optB88-vdW//rev-vdW-DF2 gives CH₃C adlayer on Si-terminated C54-TiSi₂(111) (surface cell area 1.36 nm²) (remark: not checked against measurements) an average formation energy per adsorbate at a coverage of 0.7 nm⁻², relative to gas-phase CH₄ and H₂ of 1.88 eV, an average formation energy per adsorbate at a coverage of 2.9 nm⁻², relative to gas-phase CH₄ and H₂ of 1.83 eV, an average formation energy per adsorbate at a coverage of 4.4 nm⁻², relative to gas-phase CH₄ and H₂ of 1.80 eV and an average formation energy per adsorbate at a coverage of 8.8 nm⁻², relative to gas-phase CH₄ and H₂ of 2.08 eV.
PBE0-D3(BJ)/SMD//B3LYP-D4 gives the aqueous reaction between the OH⁻ anion and GeH₃-H that breaks the Ge–H bond (plus 3 explicit H2O, etchant conc. 1 M, proceeding associatively) (remark: this method missed its lab check; rough, as its top isn't a saddle; ωB97M-V's barriers for Ge and SiGe are far above those from measured etch rates) an activation free energy at 25 °C (largest rise from the reactants or any earlier minimum) of 119.1 kJ mol⁻¹ and a base-10 logarithm of the per-bond Eyring rate in s⁻¹ at 25 °C and an etchant concentration of 1 mol L⁻¹ of -8.1.
transition-state theory on r2SCAN+rVV10 predicts that the reaction Si2H6 → SiH2(SiH3)* + H* on bare Si₀.₅Ge₀.₅(100) in the p(2×2) buckled-dimer reconstruction (supercell area 1.22 nm², p_gas = 10 Pa) (remark: this method missed its lab check on sticking probabilities; a lower path may exist; one random arrangement of the alloy) has a kB T² d ln k/dT for the reaction from the adsorbed state at 250 °C of 0.13 eV, a log10 of the prefactor of the reaction from the adsorbed state in s⁻¹ at 250 °C of 11.3, a base-10 logarithm of the unimolecular rate constant from the adsorbed state in s⁻¹ at 250 °C of 10.0, a log10 kr (reverse reaction, kr in s⁻¹) at 250 °C of -1.7 and a log₁₀ of the forward reaction rate per surface site (s⁻¹) at 250 °C, back reaction ignored of 3.7.
PBE0-D3(BJ)//ωB97X-D3(BJ) gives the gas-phase dissociative electron attachment e⁻ + SiH3CH2SiH2Me → SiH3CHSiH2CH3⁻ + H (parent molecule: 1,3-disilabutane) (remark: not checked against measurements) a 0 K thermochemical threshold energy of 2.38 eV.
r2SCAN-D4//rev-vdW-DF2 predicts that solid Cu(C7H10F6NO2)2 (C7H10F6NO2 has SMILES COCCNCC([O-])(C(F)(F)F)C(F)(F)F) (molecular crystal, space group P-1, 3 formula units per primitive cell) (remark: the same calculation in rev-vdW-DF2 missed its lab check on differences between like compounds; melting and decomposition are ignored; this method overstates metal-organics' vapor pressures, on average over tenfold) has a decimal logarithm of the saturated vapour pressure in Pa at 25 °C of -6.2, a decimal logarithm of the saturated vapour pressure in Pa at 150 °C of 1.2, a decimal logarithm of the saturated vapour pressure in Pa at 200 °C of 3.1, a decimal logarithm of the saturated vapour pressure in Pa at 250 °C of 4.6 and a sublimation temperature at 1 Torr vapor pressure of 446 K.
hybrid DFT (HSE06) gives a carbon monovacancy in 4H-carborundum (4H polytype, charge -1, spin 1/2, on the quasi-cubic site of C, about Cs symmetry, nucleus: Si with 3 C at 1.88 to 1.93 Å, with the most spin, mean of 2 alike) (remark: the isotropic part lacks core polarization) an eigenvalue of A(²⁹Si) closest to zero of -263 MHz, a median-magnitude eigenvalue of A(²⁹Si) of -267 MHz and a largest-magnitude principal value of the ²⁹Si hyperfine tensor of -351 MHz.
DFT (r2SCAN) gives [010](001) slip in Ag3 Sn1 (space group Pmmn) (cut between planes with d = 1.70 Å, axes chosen so that a > c > b) (remark: not checked against measurements) an unstable stacking energy, atoms relaxed only perpendicular to the fault plane of 738 mJ/m², a u_max/u_slip on the γ-line, with relaxation only perpendicular to the slip plane of 0.5 and a theoretical shear strength from the maximum slope of the γ-surface slip path, with relaxation only perpendicular to the slip plane of 5.18 GPa.
PBEsol + Kubo-Greenwood gives HfSi₂ in the amorphous state (melt-quenched, static structure) (remark: the same calculation in r2SCAN missed its lab check on glasses; such Si-rich glasses come out far too low; a learned potential made the glass) a zero-temperature resistivity of 156 μΩ-cm.
DFT (r2SCAN) predicts that an O atom (bonded to 2 Ga and 1 Zn; 2.74 Å from the defect) at an O vacancy holding one H (charge -1; as H on metal; the missing O was bonded to 1 In, 1 Ga and 1 Zn; nearest metals Zn at 1.5 Å, Ga at 2.0 Å, In at 2.8 Å, In at 3.2 Å and Ga at 3.3 Å) in amorphous InGaZnO4 (cooled at 270 K/ps) (remark: such values missed their lab check; a learned potential made the glass; it may ionize in a larger cell; metals trap two of the electrons, and in HSE06 such forms are almost never as stable as charge +1) has a ¹⁷O C_Q of 5.92 MHz and a ηQ of 0.66.
HISS + transition-state theory with r2SCAN prefactors gives interstitial H in amorphous Ga2O3 (180-atom sample no. 6) (remark: a learned potential made the glass; the activation energy is too high, to judge by measurements; the highest saddle's energy is only estimated) a log10 of the defect diffusion coefficient in cm²/s for charge state +1 at 100 °C of -24.7, a log10 of the defect diffusion coefficient in cm²/s for charge state +1 at 200 °C of -19.9, a log10 of the defect diffusion coefficient in cm²/s for charge state +1 at 300 °C of -16.8 and a log10 of the defect diffusion coefficient in cm²/s for charge state +1 at 400 °C of -14.6.
hybrid DFT (HSE06) gives an iridium dopant on an aluminum site in alpha-aluminium oxide (space group R3̄c) (lowest-energy configuration for each charge state) (remark: not checked against measurements) a minimum principal component of the elastic dipole tensor for q = 0 (positive = expansive) of 10.3 eV, an intermediate principal elastic dipole component, charge 0 (sign convention: positive = expansive) of 11.1 eV and a largest principal value of the elastic dipole tensor in charge state 0 (positive for lattice expansion) of 11.1 eV.
r2SCAN+rVV10 on r2SCAN geometries predicts that (110) cleavage through a layer of substitutional Ge on Si sites in elemental silicon (space group Fd3̄m) (Ge areal density 1.19 nm⁻², i.e. 1 per 4 in-plane primitive cells, uncharged cell, interlayer spacing 1.92 Å at the cut) (remark: not checked against measurements) has a change in relaxed ideal work of fracture per Ge atom (energy at the new surface minus that in the bulk, negative if embrittling) of -0.30 eV, a relative change in relaxed work of separation with respect to the pure crystal of -1.6 % and a relaxed W_sep (total for the two surfaces) of 3.67 J/m2.